[vdW-DF-cx] B2 TiRu, (110) surface plane, 10.8 Å thin film (remark: doubtful: it includes the strain energy of another functional's geometry): E_surf = 3.0 J/m2